Simulation summary

trigonal Ag1 H6 K1 Rb1 Rh1 in P3m1 by PBEsol → mean electron mass 0.69 electron masses
trigonal I2 Se1 Sr2 in P-3m1 by optB88-vdW → mean electron mass 0.57 electron masses
tetragonal Cd1 Hf1 N2 in I41/amd by r²SCAN → mean electron mass 0.23 electron masses
tetragonal Ca2 O7 Sn2 Sr1 in I4/mmm by r2SCAN+D3(BJ) → mean electron mass 0.36 electron masses
rhombohedral Cl1 F2 Rb1 in R-3m by r²SCAN → mean electron mass 1.47 electron masses
orthorhombic Be1 C4 Mg1 in Cmmm by MN12-L → mean electron mass 0.47 electron masses
Ba2ZrS2Te2 in I4/mmm by r2SCAN-L (remark: doubtful: the gap is so narrow that the bands may be inverted) → mean electron mass 0.32 electron masses
cubic beryllium peroxide in Pa-3 by PBEsol → mean electron mass 1.69 electron masses
cubic Cd1 H6 Ir1 K1 in F-43m by LDA (VWN) → mean electron mass 0.90 electron masses
rhombohedral Cs1 La1 Se1 Te1 in R3m by TASK → mean electron mass 0.91 electron masses
trigonal Be2 Hg1 Te6 Zn3 in P3m1 by PBEsol → mean electron mass 0.10 electron masses
trigonal Ba2 O9 Sn2 Sr1 Ti1 in P-3m1 by r²SCAN → mean electron mass 0.83 electron masses
orthorhombic Al5 As2 P1 Sb2 in Imm2 by r²SCAN → mean electron mass 0.35 electron masses
monoclinic Mo3 S3 Se2 Te1 in Cm by LDA (remark: doubtful) → mean electron mass 0.66 electron masses
tetragonal Mg1 Si1 Te4 Tl2 in I-42m by TASK → mean electron mass 0.46 electron masses
rhombohedral Ag1 Br6 Na1 Sn2 in R3 by SCAN+rVV10 → mean electron mass 0.79 electron masses
CsAgCaTe2 in I-4m2 by mBEEF → mean electron mass 0.25 electron masses
orthorhombic Al2 O5 Zr1 in Cmcm by PBEsol → mean electron mass 1.46 electron masses
orthorhombic Ge2 O6 Sn1 in Ima2 by PBEsol → mean electron mass 0.32 electron masses
orthorhombic Cd1 Cu2 S2 Se2 Si1 in Fmm2 by PBEsol → mean electron mass 0.13 electron masses
tetragonal Cu4 Hf1 Te4 in I-42m by PBEsol → mean electron mass 0.48 electron masses
monoclinic Be1 Hg2 S5 Se1 Zn3 in Cm by r2SCAN+rVV10 → mean electron mass 0.15 electron masses
orthorhombic Ba2 S4 Sr1 Zn1 in Cmmm by PBEsol → mean electron mass 0.22 electron masses
AgMgZnGaS4 in I-4 by r²SCAN → mean electron mass 0.22 electron masses
orthorhombic Bi1 Cu1 S3 Sr1 in Cmcm by PBEsol (remark: doubtful) → mean electron mass 0.39 electron masses
monoclinic Ag3 Au3 F2 H4 in Cm by vdW-DF2 → mean electron mass 0.39 electron masses
tetragonal Ba3 Bi4 Cs4 Sr1 in I-42m by PBEsol → mean electron mass 0.20 electron masses
monoclinic strontium tellurate in P2/c by v2-sregTM → mean electron mass 0.50 electron masses
monoclinic Ge1 Si1 Sn2 in C2/m by MGGAC (remark: doubtful) → mean electron mass 0.18 electron masses
CsRb2LiF4 in Imm2 by PBEsol → mean electron mass 0.49 electron masses
γ-potassium nitrate by PBEsol → mean electron mass 2.62 electron masses
InAlPSb in Cm by PBEsol → mean electron mass 0.08 electron masses